First-principles data

HSE06 hybrid DFT predicts that Ti2NbC2N(100) surface [I4mm] (9.2 Å film) has a workfunction of 3.5 eV.

HSE06 hybrid DFT gives CoAsP [P21/c] a median energy of optical transitions of 3.935 eV.

r2SCAN meta-GGA gives the (10-10) surface of ScRh4Ga3 [R-3m] (5.0 Å film) a mean nearest-neighbour distance of 2.514 Å, a vertical distance between the film's topmost and bottommost nuclei of 3.849 Å and a minimum distance between any two atoms of 2.455 Å.

vdW-DF2 gives the Zr_{Lu} defect in SrLuCuSe3 [Cmcm] (1 in 6) a total spin magnetic moment of the cell of 0.999 Bohr magnetons and a maximum local spin moment of 0.521 Bohr magnetons.